Al3N2P [P3m1], C substituting for N (site 4 of 4), 25% C
functional: MS2
near-Fermi-level density of states (DOS, window half-width ≈ 0.4 eV): 0.121 states/eV per atom

rhombohedral YbTlSSe [R3m], neutral sulfur-on-selenium antisite (SSe), 28-atom cell
functional: GGA-PBEsol
near-Fermi-level density of states (DOS, window half-width ≈ 0.4 eV): 1.321 states/eV per atom

monoclinic Sn$_2$CGe [Cm]
functional: revPBE+D3(BJ)
near-Fermi-level density of states (DOS, window half-width ≈ 0.4 eV): 0.124 states/eV per atom

Ta2Mo2SSe7 [P3m1], neutral Mo vacancy (site 2 of 2), 36-atom cell
functional: rVV10
near-Fermi-level density of states (DOS, window half-width ≈ 0.4 eV): 0.609 states/eV per atom

orthorhombic Ti$_2$TaWSi$_4$ [Pmm2]
functional: GGA-PBE
near-Fermi-level density of states (DOS, window half-width ≈ 0.4 eV): 0.483 states/eV per atom

Hf3Ti5Si8 [Pm]
functional: GGA-PBE
near-Fermi-level density of states (DOS, window half-width ≈ 0.4 eV): 0.360 states/eV per atom

tetragonal SiC [I4/mmm], boron atom occupying a carbon lattice site (BC), under +2% of biaxial strain in the (001) plane, 1 in 16
functional: PBE+D3(BJ)
near-Fermi-level density of states (DOS, window half-width ≈ 0.4 eV): 0.163 states/eV per atom

trigonal Zr$_3$Ta$_3$Al$_2$C$_4$ [P$\bar{3}$m1], nitrogen atom occupying a carbon lattice site (NC) (site 2 of 2), 8.33% N
functional: DFT-LDA
near-Fermi-level density of states (DOS, window half-width ≈ 0.4 eV): 0.329 states/eV per atom

Pt2Ga3 [P-3m1], Ni substituting for Pt, 1 in 12
functional: GGA-PBEsol
near-Fermi-level density of states (DOS, window half-width ≈ 0.4 eV): 0.230 states/eV per atom

tetragonal Ta$_3$Al$_5$ [P4/mmm]
functional: GGA-PBE
near-Fermi-level density of states (DOS, window half-width ≈ 0.4 eV): 0.436 states/eV per atom

PdSe2 [Pa-3]
functional: GGA-PBEsol
near-Fermi-level density of states (DOS, window half-width ≈ 0.4 eV): 0.574 states/eV per atom

HfSn3Se8 [R-3m]
functional: r2SCAN+rVV10
remark: doubtful
near-Fermi-level density of states (DOS, window half-width ≈ 0.4 eV): 0.116 states/eV per atom

rhombohedral Ti$_3$NbCN$_3$ [R3m], neutral titanium monovacancy (VTi) (site 1 of 3), 32-atom cell
functional: r²SCAN
near-Fermi-level density of states (DOS, window half-width ≈ 0.4 eV): 0.352 states/eV per atom

orthorhombic HfTiSi$_2$ [Pmc2$_1$], tantalum atom occupying a titanium lattice site (TaTi), 12.5% Ta
functional: GGA-PBE
remark: doubtful: the average over energy may be far from the value at the Fermi level itself, and can even change the other way
near-Fermi-level density of states (DOS, window half-width ≈ 0.4 eV): 0.361 states/eV per atom

rhombohedral PtAu$_4$ [R$\bar{3}$m]
functional: GGA-PBEsol
near-Fermi-level density of states (DOS, window half-width ≈ 0.4 eV): 0.369 states/eV per atom

cubic Laves phase NaAu$_2$, neutral sodium-on-gold antisite (NaAu), 24-atom cell
functional: GGA-PBE
near-Fermi-level density of states (DOS, window half-width ≈ 0.4 eV): 0.255 states/eV per atom

rhombohedral RuPdSi$_4$ [R$\bar{3}$m], neutral palladium interstitial (Pd$_\text{i}$), 24-atom cell
functional: GGA-PBE
near-Fermi-level density of states (DOS, window half-width ≈ 0.4 eV): 0.301 states/eV per atom

Co2PtNiSi4 [Pm]
functional: GGA-PBEsol
near-Fermi-level density of states (DOS, window half-width ≈ 0.4 eV): 0.282 states/eV per atom

costibite CoSbS
functional: revPBE
near-Fermi-level density of states (DOS, window half-width ≈ 0.4 eV): 0.235 states/eV per atom

rhombohedral TiInO$_3$ [R3c]
functional: DFT-LDA
near-Fermi-level density of states (DOS, window half-width ≈ 0.4 eV): 0.368 states/eV per atom

orthorhombic CoNiB [Fmmm]
functional: r²SCAN
near-Fermi-level density of states (DOS, window half-width ≈ 0.4 eV): 0.765 states/eV per atom
degree of spin polarisation around E$_F$: -48.28 %
highest spin moment of any atom: 1.414 μB

monoclinic VMoW$_2$O$_{10}$ [Cm]
functional: optB88-vdW
near-Fermi-level density of states (DOS, window half-width ≈ 0.4 eV): 0.325 states/eV per atom
degree of spin polarisation around E$_F$: 18.87 %
highest spin moment of any atom: 0.805 μB

hexagonal Mg$_2$MoN$_2$Cl [P$\bar{6}$m2], tungsten atom occupying a molybdenum lattice site (WMo), 1 in 4
functional: optB88-vdW
remark: doubtful
near-Fermi-level density of states (DOS, window half-width ≈ 0.4 eV): 0.402 states/eV per atom

monoclinic TaNbW$_2$ [P2/m], zirconium atom occupying a tantalum lattice site (ZrTa), 25% Zr
functional: GGA-PBEsol
near-Fermi-level density of states (DOS, window half-width ≈ 0.4 eV): 0.769 states/eV per atom